DFT results

- (001) TiCd surface in P4/nmm: learned potential, on a structure that it relaxed and DFT didn't MLIP adsorption energy of H (MLIP-relaxed structure, no DFT relaxation) 0.27 eV, adsorption energy of OH predicted by a machine-learned interatomic potential on its own optimized structure, with no DFT optimization 0.02 eV, H adsorption energy minus OH adsorption energy from a machine-learned potential (geometry optimised with that potential, not DFT) 0.25 eV
- hexagonal Sb2Te in P-3m1, (0001) surface, slab: large: learned potential, on a structure that it relaxed and DFT didn't MLIP adsorption energy of H (MLIP-relaxed structure, no DFT relaxation) 0.89 eV
- (111) Na3Pd20P6 surface in Fm-3m: learned potential, on a structure that it relaxed and DFT didn't MLIP adsorption energy of H (MLIP-relaxed structure, no DFT relaxation) -0.55 eV, MLIP adsorption energy of S (MLIP-relaxed structure, no DFT relaxation) -1.788 eV, adsorption energy of H relative to that of S from a machine-learned potential, on a structure relaxed with that potential rather than DFT 1.24 eV
- (001) BaPd2Ge surface in Pmmn: learned potential, on a structure that it relaxed and DFT didn't MLIP adsorption energy of H (MLIP-relaxed structure, no DFT relaxation) -0.15 eV, adsorption energy of CO predicted by a machine-learned interatomic potential on its own optimized structure, with no DFT optimization -0.75 eV, H adsorption energy minus CO adsorption energy from a machine-learned potential (geometry optimised with that potential, not DFT) 0.61 eV